CdS (P6$_{3}$mc, No. 186), intrinsic I$_{2}$ fault on the (0001) plane, biaxially stretched by 2% in the plane
functional: PBEsol on r²SCAN geometries
remark: not checked against measurements
planar fault energy: 12.6 mJ/m²

BN (F-43m), antiphase boundary on (110), after sliding sideways from the ideal structure, under 2% compressive biaxial strain in the plane
functional: PBEsol on r²SCAN geometries
remark: not checked against measurements
planar fault energy: 6152 mJ/m²

Ta (Im$\bar{3}$m, No. 229), (112) coherent twin boundary, after in-plane translation away from the ideal configuration, under 2% in-plane biaxial compression
functional: DFT (r2SCAN)
remark: not checked against measurements
planar fault energy: 253 mJ/m²

BAs (F$\bar{4}$3m, No. 216), intrinsic stacking fault (ISF) on (111)
functional: LDA on r²SCAN geometries
planar fault energy: 30.4 mJ/m²